Simulation summary

one As dopant at a first-layer Al lattice site of the Al(111) slab by rev-vdW-DF2 → height of the arsenic atom over the uppermost atoms of the pristine surface 0.16 Å, As displacement from the ideal lattice site 0.66 Å, As–Al nearest-neighbour distance 2.57 Å, net charge on arsenic (Bader partitioning) -1.41 e, maximum host-atom displacement 0.28 Å